Computed values

Task: estimate the r2SCAN meta-GGA result for IrOsRu₂ (space group No. 25).
Answer: density 17.60 g/cm³, energy above competing phases 6 meV/atom, cohesive energy 6.99 eV/atom and states at Fermi level 0.74 per eV per atom

When Bi2O3 (phase not stated) is measured, the density is 9.044 g/cm³ (from fused basic nitrate).
Task: estimate the DFT (PBEsol) result for Bi₂O₃ (space group No. 164).
Answer: density 10.21 g/cm³

Q: What does DFT (PBE) give for VBiO₄ (space group No. 146)?
A: The net moment is 0.00 μB per atom.

Task: estimate the r2SCAN+rVV10 result for InBa₃N (space group No. 12).
Answer: computed band gap 0.00 eV

Q: What does DFT (PBE) give for Gd₃KS₅ (space group No. 63)?
A: The largest atomic moment is 6.86 μB, the magnetisation is 0.00 T and the lead of parallel spins over the best other order is -6 meV per magnetic atom.

Q: What does DFT (PBE) give for Pd₄Tm₃Ge₄ (space group No. 71)?
A: The energy of formation is -0.89 eV per atom.

Task: estimate the DFT (PBE) result for ZnNiSc (space group No. 62).
Answer: computed band gap 0.00 eV

Q: What does r2SCAN meta-GGA give for double perovskite RuLa₂NaO₆?
A: The largest altermagnetic splitting is 0.13 eV, the mean altermagnetic splitting is 0.019 eV and the lead of the best altermagnetic order over the best other is 0.0 meV per magnetic atom.